When the recoil ejection of SiF from the surface of reconstructed F-terminated amorphous SiO₂ (one trajectory at 0 K in a 1.45 nm² cell, SiF recoiling as a unit along the outward normal with 23.14 eV, with 3 Si-O bonds to the surface and Si 1.22 Å under the highest atom, departing fragment: kicked atoms with clinging ligands, less any broken away) is calculated with r2SCAN molecular dynamics (remark: a learned potential made the glass), the rise of the departing fragment (at 72.21 fs) is 3.53 Å, the rise of the departing fragment (at 102.9 fs) is 4.03 Å and the rise of the departing fragment (at 136.59 fs) is 4.50 Å.

When the recoil ejection of ZrBr2 from the surface of initially bare monoclinic ZrO2(-111), then modified (O replaced by 2 Br: 5.3 per nm²) (kick along the outward normal to the group ZrBr2 as a whole, which has 2 Zr-O and 2 Zr-Br bonds to the surface and whose Zr lies 1.93 Å below the highest atom, 1.33 nm² cell at 0 K, one trajectory after a recoil of 12.04 eV, the departing fragment being the kicked atoms with any ligands that hung on them, less any that have broken away) is calculated with r2SCAN molecular dynamics (remark: may be off, as the trajectory didn't conserve energy well), the rise of the departing fragment (at 16.96 fs) is 0.51 Å, the rise of the departing fragment (at 34.95 fs) is 1.00 Å, the rise of the departing fragment (at 55.49 fs) is 1.51 Å, the rise of the departing fragment (at 79.11 fs) is 2.06 Å, the rise of the departing fragment (at 103.11 fs) is 2.54 Å and the rise of the departing fragment (at 132.22 fs) is 3.03 Å.

When the recoil ejection of Mo from the surface of monolayer of MoS2, then modified (S replaced by Cl: 2.9 per nm²) (kick along the outward normal to the Mo atom, which has 4 Mo-S and 2 Mo-Cl bonds to the surface and lies 1.90 Å below the highest atom, 1.40 nm² cell at 0 K, one trajectory after a recoil of 12.14 eV, the departing fragment being the kicked atoms with any ligands that hung on them, less any that have broken away) is calculated with r2SCAN molecular dynamics, the rise of the departing fragment (at 10.57 fs) is 0.50 Å, the rise of the departing fragment (at 24.7 fs) is 1.03 Å, the rise of the departing fragment (at 45.03 fs) is 1.54 Å, the rise of the departing fragment (at 69.27 fs) is 2.05 Å, the rise of the departing fragment (at 94.61 fs) is 2.58 Å and the rise of the departing fragment (at 115.48 fs) is 3.02 Å.

When the recoil ejection of MoN from the surface of (100) surface of molybdenum, initially bare, with 1.3 nitrogen atoms added per square nanometer (collective kick of the MoN unit (shared ligands in) along the surface normal, outward, 9 Mo–Mo and 4 N–Mo bonds to the surface, Mo at −0.60 Å relative to the highest atom, 0.79 nm² cell, 0 K, one 8.047 eV trajectory, departing species = kicked atoms with ligands that went along, minus any shed) is calculated with r2SCAN molecular dynamics, the rise of the departing fragment (at 15.04 fs) is 0.54 Å, the rise of the departing fragment (at 30.85 fs) is 1.01 Å, the rise of the departing fragment (at 53.29 fs) is 1.53 Å, the rise of the departing fragment (at 75.75 fs) is 2.03 Å, the rise of the departing fragment (at 101.01 fs) is 2.52 Å and the rise of the departing fragment (at 145.92 fs) is 3.03 Å.